Formula & Symmetry & Method & Result \\
\hline
La3Pd4Sn4 & No. 71 & r2SCAN meta-GGA & color coordinate L* 77; redness (a*) -2; CIELAB b* 4; C* (CIELAB color) 5 \\
Ag5BrCl5 & No. 12 & r2SCAN meta-GGA & number of electrons in occupied 4d states per Ag atom 9.8; EF-referenced center of mass of the occupied Ag 4d partial DOS -2.54 eV; number of electrons in occupied 4p states per Br atom 5.5; EF-referenced center of mass of the occupied Br 4p partial DOS -3.35 eV; number of electrons in occupied 3p states per Cl atom 5.6; EF-referenced center of mass of the occupied Cl 3p partial DOS -2.99 eV \\
PuP2H8Cl6 & No. 225 & r2SCAN+rVV10 shifted to the HSE06 gap & absorption threshold for vertical transitions at α = 10 μm⁻¹ 4.71 eV; direct-transition absorption coefficient α(589 nm) 0.00 per μm; theoretical maximum power conversion efficiency of a 0.5 μm thick solar cell from direct absorption 0.2 % \\
PtHg & P4/mmm & r2SCAN meta-GGA & rigidity modulus 36.5 GPa; Young's modulus 102 GPa; Poisson's ratio 0.40; ρ 18.7 g/cm³; bulk modulus (K) 164 GPa; universal elastic anisotropy index 0.37 \\
C4H7N3O4S & P21/c & r2SCAN+rVV10 & average Bader charge of C 0.70 e; average Bader charge of H 0.38 e; average Bader charge of O -1.39 e; average Bader charge of N -1.32 e; average Bader charge of S 4.02 e \\
HfNb2Pd & No. 99 & r2SCAN meta-GGA & absolute value of eQV_zz/h at the palladium nucleus 146 MHz; highest nuclear quadrupole resonance frequency of palladium 43.7 MHz \\
W3Ru & No. 223 & r2SCAN meta-GGA & Vzz at the W nucleus -1.06 ×10²¹ V/m²; asymmetry parameter of the electric field gradient at W 0.00; Vzz at the Ru nucleus 0.00 ×10²¹ V/m² \\
Li2TlAlSe4 & No. 82 & HSE06 hybrid DFT & theoretical direct gap Eg^dir 2.44 eV; theoretical SOC-corrected band gap 2.30 eV; theoretical lowest direct bandgap including spin-orbit interaction 2.30 eV \\
HfRh2Au & No. 123 & r2SCAN meta-GGA & volume-normalized absorption cross section of a small nanosphere in water (400–700 nm) 7.0 μm²/μm³; volume-normalized absorption cross section of a small nanosphere in water (700–1350 nm) 4.5 μm²/μm³ \\
C16H16FN3O4 & No. 2 & r2SCAN+rVV10 & number of electrons in occupied 2p states per C atom 2.6; band center ε_2p − E_VBM of occupied C states -5.47 eV; number of electrons in occupied 1s states per H atom 0.6; band center ε_1s − E_VBM of occupied H states -5.96 eV; number of electrons in occupied 2p states per O atom 4.4; band center ε_2p − E_VBM of occupied O states -4.71 eV \\
Tl2MgUTe4 & P2/m & r2SCAN+rVV10 & average volume per atom 33 Å3/atom \\
VRh6Pd & No. 123 & r2SCAN meta-GGA & Vzz at the V nucleus -1.01 ×10²¹ V/m²; asymmetry parameter of the electric field gradient at V 0.00; absolute value of eQV_zz/h at the vanadium nucleus 1.27 MHz; highest nuclear quadrupole resonance frequency of vanadium 0.273 MHz; Vzz at the Pd nucleus -1.09 ×10²¹ V/m²; asymmetry parameter of the electric field gradient at Pd 0.00 \\
Fr2Hg3Te2 & No. 12 & r2SCAN+rVV10 & ΔHf -0.6 eV per atom \\
MgMo2O2(PO4)2 & No. 1 & r2SCAN+U & single-crystal elastic constant C45 18.6 GPa; single-crystal elastic constant C46 6.3 GPa; single-crystal elastic constant C56 18.9 GPa \\
Mg2NiGe & P63/mmc & r2SCAN meta-GGA & ρλ figure of merit along the worst transport axis 22.6 ×10⁻¹⁶ Ω m² \\
K2MnZr2Se6 & No. 12 & HSE06 hybrid DFT & theoretical bandgap energy 1.8 eV \\